DFT results

DFT (r2SCAN) run on amorphous In-Zn oxide (In:Zn = 1:3), O atom (bonded to 1 In and 3 Zn; 3.72 Å from the defect) at interstitial H (charge -1; as a hydroxyl; nearest metals Zn at 2.3 Å, Zn at 2.4 Å, Zn at 2.5 Å, Zn at 2.5 Å and Zn at 2.5 Å) (remark: such values missed their lab check; a learned potential made the glass; it may ionize in a larger cell; metals trap two of the electrons, and in HSE06 such forms are almost never as stable as charge +1) finished: quadrupole coupling C_Q of ¹⁷O = 2.81 MHz, field-gradient asymmetry η = 0.52
HSE06 on r2SCAN geometries run on In-Zn-O in the amorphous phase (In:Zn at. ratio 1:5), O atom (bonded to 4 Zn; 3.10 Å from the defect) at an O vacancy holding two H (charge +2; as one H on metal and a hydroxyl; the missing O was bonded to 4 Zn; nearest metals Zn at 1.7 Å, Zn at 2.0 Å, Zn at 2.2 Å, Zn at 2.6 Å and In at 3.1 Å) (remark: such values missed their lab check; a learned potential made the glass; includes a lasting rearrangement of the glass) finished: quadrupole coupling C_Q of ¹⁷O = 3.29 MHz
HSE06 on r2SCAN geometries run on amorphous In-Ga-Zn oxide (In:Ga:Zn = 2:1:3), O atom (bonded to 2 In and 2 Zn at 1.90 to 2.30 Å), defect-free, quenched sample 3 (remark: such values missed their lab check; a learned potential made the glass) finished: quadrupole coupling C_Q of ¹⁷O = -2.36 MHz
DFT (r2SCAN) run on In-Ga-O in the amorphous phase (In:Ga at. ratio 2:1), O atom (bonded to 3 Ga at 1.79 to 1.94 Å), defect-free, melt-quenched sample 7 (remark: such values missed their lab check; a learned potential made the glass) finished: quadrupole coupling C_Q of ¹⁷O = 5.41 MHz, field-gradient asymmetry η = 0.25
LAK on r2SCAN geometries run on In-Zn-O in the amorphous phase (In:Zn at. ratio 1:1), O atom (bonded to 4 Zn; 3.69 Å from the defect) at interstitial H (charge -1; as a hydroxyl; nearest metals In at 2.6 Å, Zn at 2.6 Å, In at 2.6 Å, In at 2.9 Å and Zn at 2.9 Å) (remark: such values missed their lab check; a learned potential made the glass; metals trap two of the electrons, and in HSE06 such forms are almost never as stable as charge +1; includes a lasting rearrangement of the glass) finished: quadrupole coupling C_Q of ¹⁷O = -2.73 MHz
HSE06 on r2SCAN geometries run on Ga-Zn-O in the amorphous phase (Ga:Zn at. ratio 1:2), O atom (bonded to 4 Zn; 2.94 Å from the defect) at an O vacancy (charge 0; the missing O was bonded to 1 Ga and 3 Zn; nearest metals Ga at 1.4 Å, Zn at 2.0 Å, Zn at 2.4 Å, Zn at 2.5 Å and Ga at 3.4 Å) (remark: such values missed their lab check; a learned potential made the glass; includes a lasting rearrangement of the glass) finished: quadrupole coupling C_Q of ¹⁷O = 2.64 MHz
HSE06 on r2SCAN geometries run on amorphous-phase Ga₂O₃, O atom (bonded to 3 Ga at 1.85 to 1.94 Å), defect-free, melt-quenched sample 6 (remark: such values missed their lab check; a learned potential made the glass) finished: quadrupole coupling C_Q of ¹⁷O = 4.43 MHz
HSE06 on r2SCAN geometries run on In-Ga-O in the amorphous phase (In:Ga at. ratio 1:5), O atom (neighbours Ga at 1.85 Å (which has 3 O), Ga at 1.86 Å (4 O), Ga at 1.97 Å (5 O); 2.76 Å from the defect) at interstitial H (charge -1; as H on metal; nearest metals Ga at 1.6 Å, In at 2.3 Å, Ga at 3.0 Å, In at 3.1 Å and Ga at 3.2 Å) (remark: such values missed their lab check; a learned potential made the glass; usually not the lowest form at this charge) finished: quadrupole coupling C_Q of ¹⁷O = 4.81 MHz, field-gradient asymmetry η = 0.31